Computed values

- cubic NiSiAs (F4̄3m, No. 216): r2SCAN (remark: doubtful: it includes the strain energy of another functional's geometry) formation energy -0.06 eV/atom